Calculated properties

formula & symmetry & system & method & remark & result \\
\hline
rhombohedral RbAgBr2 & R-3m & lattice fixed to that of RbKBr2 & r2SCAN0+SOC & - & calculated energy band gap 4.30 eV \\
CaZrTiPt2 & I-4m2 & - & PBEsol & without LO-TO splitting & highest optical phonon frequency at Γ 266 cm^-1 \\
wurtzite InP & P63mc & [1-100] axis strained uniaxially by +1.5% & PBEsol & - & strain energy 1.468 meV per atom; stress along the uniaxial loading direction (positive for tension) 1.321 GPa \\
CaSc2TiO6 & R3 & - & r2SCAN & - & reciprocal of the direction-averaged inverse hole effective mass 2.052 m_e \\